Crystal & Space group & Method & Fermi-level density of states [per eV per atom] \\
\hline
LaPd$_2$In$_3$ & P6/mmm & r2SCAN & 0.45 \\